Computed values

WMoU$_2$B$_8$ in Amm2, orthorhombic by DFT (r2SCAN) (remark: doubtful) -> cell volume per atom 10.6 A^3/atom
K$_2$RbCsCl$_4$ in P2/m, monoclinic, neutral interstitial Cl, 32-atom supercell by MS-B86bl -> cell spin magnetic moment 1 Bohr magnetons, largest local spin magnetic moment μ$_{spin}$ 0.415 Bohr magnetons
CdPSe$_2$S in C2/m, monoclinic, 2D form, 1-layer by rVV10 -> computed energy band gap 1.35 eV
VSiSb in P4/nmm, tetragonal by PBEsol+DMFT -> largest local d moment surviving at long times in the paramagnet 0.134 Bohr magnetons, maximum instantaneous local moment of a d shell 1.836 Bohr magnetons
Sc4InBiN2 in Amm2 by DFT-PBEsol -> cell volume per atom 17.0 A^3/atom
Al$_4$Ga$_2$N$_3$As$_3$ in P3m1, trigonal by HSE12s -> density of states within about 0.4 eV of the Fermi energy 0.047 states/eV per atom
WTa$_4$C$_5$(110) surface in I4/mmm, tetragonal, 8.8 Å thin film by MS0 (remark: doubtful: it includes the strain energy of another functional's geometry) -> surface energy σ 1.41 J/m2
Pt$_5$RhY$_2$ in Pbam, orthorhombic, neutral interstitial H, 32-atom supercell by HSE03 -> density of states within about 0.4 eV of the Fermi energy 0.625 states/eV per atom